First-principles data

LiMnB2O5 (P21/c) | r2SCAN+U | modulus of rigidity: 42 GPa | Young's modulus of elasticity: 103 GPa
Mg4Ti5SnO16 (No. 8) | r2SCANh | calculated band gap E_g: 4.10 eV
Mn3Al2B2 (Cmmm), no spin | r2SCAN | formation enthalpy: -0.22 eV/atom
YAl3N4 (No. 8), magnesium dopant on an aluminum site | the study of a defect (r2SCAN, against HSE06's band edges) | defect formation enthalpy at mid-gap E_F under the growth conditions most favourable to the defect: 0.12 eV
Sr2CeO4 (Pbam) | r2SCAN | D_calc: 5.51 g/cm³ | decomposition energy ΔE_d (compound minus competing phases): -36 meV per atom | cohesive energy (E_coh): 6.04 eV/atom
K2Pt3SnSe6 (No. 166) | HSE06 | calculated band gap E_g: 1.57 eV
ScAuAl (No. 190) | r2SCAN | volume: 18.4 Å3/atom
Ca2GaGeN (No. 11) | HSE06 | calculated direct band gap: 1.30 eV | calculated band-gap energy (incl. SOC): 0.41 eV
Ir2BeGa (No. 225) | MS2 | net magnetic moment μ: 0.00 μB/atom
wurtz-stannite Cu2CdSiS4, (010)-oriented surface | r2SCAN | ionisation energy: 5.28 eV
Sb3TeSe2 (P-3m1) | r2SCAN+D4 | volume: 29.7 Å3/atom
Ti2NiB2 (P4/mbm) | r2SCAN | D_calc: 5.65 g/cm³ | decomposition energy ΔE_d (compound minus competing phases): 58 meV per atom | cohesive energy (E_coh): 6.05 eV/atom | total DOS at the Fermi energy: 0.55 per eV per atom